First-principles data

Al(Me-amd)I2 adsorbed on Al/Cu-terminated θ-CuAl2(101), Me-amd: N,N'-dimethylacetamidinate by rev-vdW-DF2 → shortest bond from adsorbate Al to surface Cu 2.38 Å, shortest bond from adsorbate Al to surface Al 3.09 Å, shortest bond from adsorbate N to surface Al 1.93 Å, shortest bond from adsorbate I to surface Al 3.00 Å, Al-N bond length within the adsorbate 1.96 Å, longest C-N bond length within the adsorbate 1.47 Å